First-principles data

SevenNet-l3i5 (machine-learned potential) predicts that NaBaZrNbO6 in F-43m has a formation energy of -2.81 eV per atom.

GGA-PBEsol gives C7 Si4 Sn5 in P3m1 a formation energy of 0.84 eV per atom.

SCAN predicts that Co1 Re1 Ta1 in P3m1 (remark: doubtful: it includes the strain energy of another functional's geometry) has a formation energy of -0.05 eV per atom.

r2SCAN+D3(BJ) gives ordered WS₁.₅Se₀.₅ in Pmm2 a formation energy of -0.88 eV per atom.

SevenNet-l3i5 (machine-learned potential) predicts that In2 Ni1 Pd1 in P2₁/m has a formation energy of -0.30 eV per atom.

LDA gives Pt1 S4 Ta1 in P2/m (remark: doubtful: it includes the strain energy of another functional's geometry) a formation energy of -0.71 eV per atom.

r²SCAN predicts that ordered Mg₀.₄Cd₀.₂Zn₀.₄Te in Imm2 has a formation energy of -0.75 eV per atom.

r²SCAN gives C1 Si3 in Fmm2 (remark: doubtful: it includes the strain energy of another functional's geometry) a formation energy of 0.25 eV per atom.

rev-vdW-DF2 gives Ge1 P1 Ru4 in P4mm (remark: doubtful: it includes the strain energy of another functional's geometry) a formation energy of -0.07 eV per atom.

GGA-PBEsol gives α-ZrSi in Pnma a formation energy of -1.03 eV per atom. When ZrSi (Pnma) is measured, the formation enthalpy is -37 kcal/mol, or -0.802 eV/atom (FeB type, 298 K).

PBE+U gives Co3 Mn4 Na1 O12 in Im3̄ a formation energy of -1.65 eV per atom.

r²SCAN gives ordered Sn₀.₂₅Si₀.₂₅Ge₀.₅ in Pmm2 a formation energy of 0.09 eV per atom.

SevenNet-0 (machine-learned potential) predicts that La1 Mo1 P3 in Ama2 (remark: doubtful: it relaxed to a cell whose proportions differ from the given one's by over 8%) has a formation energy of -0.56 eV per atom.

PET-OMat-S (machine-learned potential) predicts that η2-AlCu has a formation energy of -0.21 eV per atom. Measurements on it find a formation enthalpy of -9.8 kcal/mol (298 K).

LDA predicts that Pt1 Se4 Ti1 in P2/m (remark: doubtful: it includes the strain energy of another functional's geometry) has a formation energy of -0.68 eV per atom.

PET-MAD-S 1.6 (machine-learned potential) gives Al2 B2 Mo1 in Imm2 a formation energy of 0.04 eV per atom.

PBE+D3(BJ) predicts that Bi1 In1 Se2 Te1 in R3m has a formation energy of -0.35 eV per atom.

LDA predicts that Al5 As5 In1 P1 in Cm (remark: doubtful: it includes the strain energy of another functional's geometry) has a formation energy of -0.43 eV per atom.

optB88-vdW gives Al1 Ga1 In4 N6 in Cm (remark: doubtful: it includes the strain energy of another functional's geometry) a formation energy of -0.36 eV per atom.

LDA gives CuInBr4 in P2/m (remark: doubtful: it includes the strain energy of another functional's geometry) a formation energy of -0.85 eV per atom.

r²SCAN predicts that Nb3 O8 V1 in C222 (remark: doubtful: it includes the strain energy of another functional's geometry) has a formation energy of -2.75 eV per atom.

PBE+U gives Cr3 Li2 O8 Os1 in R3m a formation energy of -2.16 eV per atom.

optB88-vdW predicts that Pb1 S2 Zn1 in R3m has a formation energy of -0.66 eV per atom.

PET-OMat-S (machine-learned potential) gives Hf2 N7 Zr5 in C2/m (C2/m ordering, 38% unlike pairs) a formation energy of -1.82 eV per atom.

GGA-PBEsol gives ordered In₀.₅Al₀.₅As₀.₅Sb₀.₅ in Pmm2 a formation energy of -0.17 eV per atom.

GGA-PBEsol predicts that ordered PbZr₀.₅Hf₀.₅O₃ in P4/mmm has a formation energy of -2.59 eV per atom.

GGA-PBE predicts that Ge1 In2 O7 Si1 in Pm has a formation energy of -1.85 eV per atom.

r²SCAN predicts that Sn1 Te8 Ti1 Zr2 in P2/m (remark: doubtful: it includes the strain energy of another functional's geometry) has a formation energy of -0.71 eV per atom.

PW91 predicts that ZrWC2 in P-6m2 (remark: doubtful: it includes the strain energy of another functional's geometry) has a formation energy of -0.16 eV per atom.

GGA-PBE gives C6 Si5 V1 in P3m1 a formation energy of -0.15 eV per atom.

LDA gives K1 Nb1 O6 Sr1 Zr1 in P4₂/mmc (remark: doubtful: it includes the strain energy of another functional's geometry) a formation energy of -3.46 eV per atom.

SevenNet-l3i5 (machine-learned potential) predicts that Ca2 Mg1 O6 Te1 in Fm3̄m has a formation energy of -2.22 eV per atom.